First-principles data

PBE+D3(BJ) gives NbPt3S6Se2 (P2/m) (under 6 GPa) (remark: doubtful) a mean density of states in a window of roughly ±0.4 eV centred on E_F of 0.370 states/eV per atom.